We ran r2SCAN meta-GGA on Mo3NbW6 in P21/m and found that its volume is 16.0 Å³ per atom.
When Ba2Ga4Ni5 in Fmmm is calculated with r2SCAN meta-GGA, the volume is 18.3 Å³ per atom.
When BiZn5 in P6/mmm is calculated with r2SCAN meta-GGA, the volume is 17.8 Å³ per atom.
When C22H20N6NiS4 in P-1 is calculated with r²SCAN+rVV10, the volume is 11.2 Å³ per atom.